Simulation summary

double perovskite EuSr2SbO6; Boltzmann equation in r2SCAN (remark: without scattering by spins); ratio of the best direction's lattice thermal conductivity to the worst's at 300 K by the Boltzmann equation in r2SCAN 1.06; lattice thermal conductivity in r2SCAN at 300 K in the worst direction 3.00 W/(m K); mean lattice thermal conductivity at 300 K by the Boltzmann equation in r2SCAN 3.08 W/(m K)
rhombohedral CdHgTeSe (R3m, no. 160); Boltzmann equation in r2SCAN+rVV10 (remark: without scattering by electrons); ratio of the best direction's lattice thermal conductivity to the worst's at 300 K by the Boltzmann equation in r2SCAN 1.46; lattice thermal conductivity in its worst direction at 300 K by the Boltzmann equation in r2SCAN 0.70 W/(m K); mean lattice thermal conductivity in r2SCAN with dispersion forces at 300 K 0.912 W/(m K)